When La migration by the vacancy mechanism in Ti in P63/mmc (on Ti's site, paired with a vacancy of Ti) is calculated with r2SCAN (remark: this method missed its lab check on differences between solutes), the activation energy of diffusion with equilibrium vacancies is 2.40 eV and the Q at fixed vacancy concentration is 0.06 eV.
We ran r2SCAN on vacancy-mediated migration of niobium in trigonal Ta2C (tantalum hemicarbide) in No. 164 (Ta-site species + V_Ta pair, chemical-potential range cut off by elemental precipitation or spontaneous vacancies, stability against other compounds not imposed) (remark: this method missed its lab check; diffusion in real samples may be far faster) and found that its activation energy of diffusion with equilibrium vacancies, Ta-rich is 8.58 eV and its activation energy of diffusion with equilibrium vacancies, C-rich is 7.48 eV.
When vacancy-mediated migration of indium in hexagonal Ti3SiC2 (titanium silicon carbide) in No. 194 (substituting for Si, as a complex with a vacant Si site) is calculated with r2SCAN (remark: this method missed its lab check; diffusion in real samples may be far faster), the Q with thermal equilibrium vacancies (relative to bulk Si) is 2.98 eV.
When Os migration by the vacancy mechanism in CuAl2 in I4/mcm (on Al's site, paired with a vacancy of Al, rich limits set by the pure elements or spontaneous vacancies, ignoring other compounds) is calculated with r2SCAN (remark: this method missed its lab check; diffusion in real samples may be far faster), the activation energy of diffusion with equilibrium vacancies, Cu-rich is 2.13 eV and the activation energy of diffusion with equilibrium vacancies, Al-rich is 2.37 eV.
When vacancy-mediated migration of cadmium in hexagonal WC (tungsten carbide) in No. 187 (C-site species + V_C pair, chemical-potential range cut off by elemental precipitation or spontaneous vacancies, stability against other compounds not imposed) is calculated with r2SCAN (remark: this method missed its lab check; an upper bound; diffusion in real samples may be far faster), the activation energy of diffusion with equilibrium vacancies, W-rich is 4.86 eV and the activation energy of diffusion with equilibrium vacancies, C-rich is 5.32 eV.
When vacancy-mediated migration of antimony in orthorhombic TiSi2 (titanium disilicide) in No. 70 (substitutional on the Si site, paired with a Si vacancy, a < b < c setting, chemical potentials limited by the elemental phases or spontaneous vacancy formation, competing compounds neglected) is calculated with PBEsol on r2SCAN geometries (remark: the same calculation in r2SCAN missed its lab check; diffusion in real samples may be far faster), the activation energy of diffusion with equilibrium vacancies, Ti-rich is 2.44 eV and the activation energy of diffusion with equilibrium vacancies, Si-rich is 3.45 eV.
We ran r2SCAN on vacancy-mediated migration of cobalt in tetragonal NbAl3 (niobium trialuminide) in No. 139 (Al-site species + V_Al pair, chemical-potential range cut off by elemental precipitation or spontaneous vacancies, stability against other compounds not imposed) (remark: this method missed its lab check; diffusion in real samples may be far faster) and found that its activation energy of diffusion with equilibrium vacancies, Nb-rich is 3.18 eV and its activation energy of diffusion with equilibrium vacancies, Al-rich is 3.82 eV.
When vacancy-mediated migration of silver in hexagonal MoC (molybdenum monocarbide) in No. 187 (C-site species + V_C pair, chemical-potential range cut off by elemental precipitation or spontaneous vacancies, stability against other compounds not imposed) is calculated with optB86b-vdW on r2SCAN geometries (remark: the same calculation in r2SCAN missed its lab check; an upper bound; diffusion in real samples may be far faster), the activation energy of diffusion with equilibrium vacancies, Mo-rich is 3.74 eV and the activation energy of diffusion with equilibrium vacancies, C-rich is 4.19 eV.